[TM] ordered InBr0.5Cl0.5 (No. 6): energy of mixing from InCl and InBr in the Cmcm structure = 8.635 meV/atom